First-principles data

Q: What does WC give for the (001) surface of YScPd (Pnma) (8.3 Å film)?
A: The density of states within about 0.2 eV of the Fermi level is 1.258 states/eV per atom.

Q: What does SevenNet-0 (machine-learned potential) give for Ba3 S2 Se2 Sr3 Te2 (P2/m)?
A: The shear modulus (Hill average) is 19.24 GPa, the Young's modulus (Hill average) is 49.14 GPa, the highest zone-centre vibration of the computed cell is 217.0 cm⁻¹, the energy of mixing from Ba3STeSe and Sr3STeSe in the P2/m structure is 29.73 meV/atom, the Poisson's ratio (Hill average) is 0.277 and the longitudinal speed of sound in a polycrystal is 3.730 km/s.

Q: What does DFT-LDA give for a neutral Be vacancy in Sr3BeN2O (P4/mmm) (28-atom cell) (remark: doubtful: the moment doesn't fit the electron count, so bands are partly filled on this k-mesh)?
A: The net spin moment of the cell is 1.585 μB and the largest spin moment on one atom is 0.243 μB.

Task: estimate the r2SCAN meta-GGA result for a neutral C vacancy (site 4 of 4) in HfTi5C3 (C2/m) (36-atom cell).
Answer: density of states within about 0.4 eV of the Fermi level 0.665 states/eV per atom

Task: estimate the DFT (PBEsol) result for Na2MnBr2Cl2 (Pmm2) (remark: doubtful).
Answer: hole mass (harmonic mean over directions) 1.965 m_e

Task: estimate the HSE06 hybrid DFT result for a substitutional fluorine impurity at the oxygen site (next to 1 Ir) in Ba2 Ir1 O4 (I4/mmm) (1 in 20).
Answer: substitution energy -2.1 eV

Task: estimate the HISS result for a (1 0 0)-oriented Ag2 Be1 S4 Sn1 surface (I-42m) (7.9 Å film).
Answer: ionization potential 6.2 eV

Task: estimate the r2SCAN meta-GGA result for a neutral titanium-site vacancy in Fe4 In1 Ti1 (F-43m) (24-atom cell) (remark: doubtful).
Answer: density of states within about 0.4 eV of the Fermi level 0.715 states/eV per atom, spin polarisation near the Fermi level -33.07 %, net spin moment of the cell 34.53 μB and largest spin moment on one atom 2.551 μB

Q: What does r2SCAN meta-GGA give for Ag3 Au1 Zn8 Zr4 (Imm2)?
A: The formation energy is -0.3 eV/atom.

Q: What does r2SCAN meta-GGA give for Cu substituting for Fe in Zr4FeNi (I422) (1 in 4)?
A: The substitution energy is -0.5 eV.

Task: estimate the BEEF-vdW result for a (1 1 0)-oriented Al1 Fe1 O4 surface (I4_1md) (8.7 Å film) (remark: not the ground state; doubtful: it includes the strain energy of another functional's geometry).
Answer: surface energy 0.8 J/m2

Q: What does DFT (PBEsol) give for a (11-20)-oriented Cr2 Mo1 N4 V1 surface (P-6m2) (4.1 Å film) (remark: doubtful)?
A: The work function is 4.1 eV.

Task: estimate the HSE06 hybrid DFT result for a substitutional tin impurity at the gallium site in Br4 Cu1 Ga1 (I-4) (20% Sn).
Answer: lattice constant a 6.137 Å, lattice constant c 10.72 Å and mean distance from the doped site to its 4 nearest neighbours 2.655 Å

Task: estimate the r2SCAN meta-GGA result for Ga2 Mg1 Ru1 Sc4 (R-3m).
Answer: density of states within about 0.4 eV of the Fermi level 0.425 states/eV per atom

Task: estimate the r2SCAN meta-GGA result for a (101) film of YAuBi2 (about 8 Å thick ({112} on the underlying tetragonal axes)) (remark: doubtful: this method may have relaxed the cell to another structure than the given one).
Answer: density of states within about 0.2 eV of the Fermi level 0.281 states/eV per atom

Task: estimate the HSE06 hybrid DFT result for the (100) surface of MgLaPt (P4/nmm) (4.2 Å film) (remark: doubtful: it includes the strain energy of another functional's geometry).
Answer: surface energy 0.7 J/m2